First-principles data

Within PBEsol ΔSCF on r2SCAN+rVV10 geometries, a Ga atom (bonded to 3 F, and to Cu of the surface) of intact adsorbed GaF3 on bare Cu(111) (coverage 1.14 per nm²) (remark: not checked against measurements) is found to have a Ga 2p3/2 BE shift from Ga with 3 bonded F neighbors in GaF3 vapor (WF of the adsorbate-free surface added) of -5.81 eV. A Zn atom (neighbours O at 1.89, 1.97 and 2.12 Å; H at 1.62 Å; nearest metal Zn at 2.77 Å; 1.62 Å from the defect) at interstitial H (charge -1; as H on metal; nearest metals Zn at 1.6 Å, Zn at 1.8 Å, Zn at 3.0 Å, Zn at 3.0 Å and Zn at 3.2 Å) in amorphous GaZnO_x (Ga/Zn = 1/5) was studied in HSE06 on r2SCAN geometries (remark: such values missed their lab check; a learned potential made the glass; usually not the lowest form at this charge), where its ⁶⁷Zn NQCC (C_Q) equals 40.5 MHz and its asymmetry parameter η of the electric field gradient tensor equals 0.31. Within r2SCAN+rVV10, a reconstructed α-cristobalite SiO2(101) with NH2, after adsorbing 3.7 HCl per nm² (1.63 nm² cell) (remark: from a provisional projection; the surface is metastable, as it has a lower form) is found to have a mean ICOHP of the intact Si–O back bonds before modification, for surface Si bonded to 1 Cl of the added atoms of -8.87 eV and a mean ICOHP of the intact Si–O back bonds after modification, for surface Si bonded to 1 added Cl of -8.99 eV. a single N atom adsorbed on monolayer 1T-SnS2 was studied in r2SCAN+rVV10 (remark: this method missed its lab check on barriers; the search for paths was incomplete; the adatom is metastable, as it's lower once it enters or rearranges the surface; it may sink or react before it hops), where its surface migration energy by the hopping mechanism, easiest direction equals 1.107 eV. A Zn atom (bonded to 4 O at 1.91 to 2.10 Å) in amorphous InZnO_x (In/Zn = 1/5) (defect-free, quenched sample 6) was studied in r²SCAN (remark: such values missed their lab check; a learned potential made the glass), where its ⁶⁷Zn NQCC (C_Q) equals 23.9 MHz and its asymmetry parameter η of the electric field gradient tensor equals 0.21. Within r2SCAN+rVV10, one Cd atom on free-standing monolayer h-BN with a four-atom hole (one N and its three neighbours) whose 6 rim atoms are replaced by O (at the transition state for passing through) is found to have a distance of the atom from the monolayer mid-plane of 0.03 angstrom, a Bader charge of Cd of 0.17 e, a Hirshfeld-partitioned spin magnetization on Cd of 0.00 μB, a total magnetic moment of 0.0 μB, a minimum Cd–O distance of 2.62 angstrom and a minimum Cd–B distance of 2.98 angstrom. Within r2SCAN+rVV10, the band of the bend of CH bonded to two C and Ru (the 4th highest in wavenumber of 5 such; 4 modes per cell) at the reacting site after the step Si-H* + Ru(EtCp)(dmpd) → Si-Ru(EtCp)* + Hdmpd (dmpd = 2,4-dimethylpentadienyl) on Si(100)-(2×1):H with one H bonded to each Si of every dimer (1.2 nm² cell) (remark: the product may have lower forms) is found to have an assigned motion's contribution to the vibrational band of 77 %. Within r2SCAN on r2SCAN+rVV10 geometries, a C atom (in C6H16N2Ti; bonded to 2 H, N and C; one of 2 alike) of the adsorbed product of the step O-H* + O-Ti(NEtMe)3* → (O)2Ti(NEtMe)2* + HNEtMe (earlier: Ti(NEtMe)4 binds at O-H and loses NEtMe as HNEtMe) on anatase TiO2(001) hydroxylated to 4.7 terminal OH groups/nm² (coverage 0.78 per nm²) (remark: the real surface's full reconstruction is left out; the product may have lower forms) is found to have a Bader atomic charge q(C) in the electronic ground state of 0.41 e, an atoms-in-molecules (AIM) charge on C with the core vacancy present and its charge counted of -0.73 e, a ΔN_Bader of the adsorbate (core-hole state minus ground state, overestimates charge transfer) of 0.17 and a peak-to-peak variation of the initial-state carbon 1s shift among like atoms of 0.09 eV. Within transition-state theory on ωB97M-V//r2SCAN+rVV10, the reaction AlCH3(g) + H* → AlH(CH3)* (insertion in a surface bond) at a surface Al atom on H-terminated AlN(0001) (H on three top atoms in four, 1.00 nm² cell) (remark: not checked against measurements) is found to have a base-10 logarithm of the rate constant (s⁻¹) at 1100 °C, with the adsorbed state as the initial state of 7.5, a base-10 logarithm of the rate constant (s⁻¹) at 1350 °C, with the adsorbed state as the initial state of 8.4 and a base-10 logarithm of the rate constant (s⁻¹) at 1600 °C, with the adsorbed state as the initial state of 9.0. Substitutional fluorine on the oxygen site paired with a vacancy on the oxygen sublattice (FO–VO) in HfSiO4 (I41/amd) (charge 0, spin 1/2, about Cs symmetry, nucleus: Si with 2 O at 1.69 Å, with the most spin) was studied in DD-PBE0 on HSE06 geometries (remark: this charge is never the stable one), where its ∫(ρ↑ − ρ↓) dV over the atom's Voronoi cell equals 0.414 electrons. gaseous CFI2 (name: fluorodiiodomethyl radical) was studied in binary-encounter-Bethe (BEB) theory on Hartree-Fock orbitals with an ωB97M-V threshold (remark: this method missed its lab check), where its peak electron-impact TICS equals 12.3 Å². Within PBEsol on r2SCAN geometries, substitutional iridium on the aluminum site (IrAl) in AlNi (Pm-3m) (rich limits set by the pure elements or spontaneous vacancies, ignoring other compounds) (remark: not checked against measurements) is found to have an Ir impurity formation energy in the Ni-rich limit, referenced to bulk Ir of 0.14 eV and an Ir impurity formation energy in the Al-rich limit, referenced to bulk Ir of 1.26 eV. atomic B on the Si/Ti-terminated C54-TiSi2(131) surface (axes a < b < c, 1.4 B atoms/nm², most stable site) was studied in rev-vdW-DF2, where its maximum atomic displacement d_max in the host equals 0.45 angstrom and its E_strain(host) equals 0.90 eV. Within HSE06, substitutional sulfur on the carbon site paired with a vacancy on the carbon sublattice (SC–VC) in 4H-SiC (P63mc) (on the hexagonal site of C and the quasi-cubic site of C, net spin 1 μB at charge +3 and 0 μB at charge +2) (remark: the pair isn't bound at some charges) is found to have a (+3/+2) defect level above the top of the valence band of 0.58 eV and a (+3/+2) defect level below the bottom of the conduction band of 2.56 eV. Ni_Mo defect 1.7 Å beneath the Si-terminated hexagonal MoSi2(10-11) surface was studied in rev-vdW-DF2 (remark: this method missed its lab check on pure metals), where its energy of substituting an atom from ferromagnetic solid nickel for molybdenum, with the removed atom going to solid molybdenum equals 0.90 eV and its segregation energy ΔE_seg referenced to a like site 4.6 Å beneath the surface (negative values favour this site) equals -0.71 eV. Within r²SCAN, an In atom (bonded to 5 O; 3.66 Å from the defect) at an O vacancy with one H 3.5 Å away (charge -1; as H on metal; the missing O was bonded to 1 Ga and 3 Zn; the metals nearest to the vacant site are Zn at 1.5 Å, Ga at 1.7 Å, Zn at 2.0 Å, In at 3.3 Å and Ga at 3.5 Å) in amorphous phase of In-Ga-Zn-O with 3:2:1 cation stoichiometry (remark: such values missed their lab check, which had only other elements; a learned potential made the glass; metals trap two of the electrons, and in HSE06 such forms are almost never as stable as charge +1) is found to have a C_Q(¹¹⁵In) of 56 MHz and an asymmetry parameter η of the electric field gradient tensor of 0.66.